DFT results

According to r²SCAN+rVV10, ZnTiN2 [Pna21] has a volume per atom of 12 Å³/atom.

At the r²SCAN level, the ordered In0.8Ga0.2As0.4Sb0.6(1 0 0) surface [Imm2] (6.7 Å thick film) shows a VBM depth below vacuum of 4.8 eV.

According to r²SCAN, Si substituting for Ge in Y2Rh3Ge [R-3m] (1 in 4) has a unit cell dimension a of 5.567 Å, a c of 11.77 Å, an average bond length at the dopant site (6 nearest neighbors) of 2.488 Å and a change in cell volume per atom of -0.616 %.

At the r²SCAN level, the Cd2Rb2SSe2(1 1 0) surface [C2/m] (8.1 Å thick film) shows a surface energy σ of 0.3 J/m2.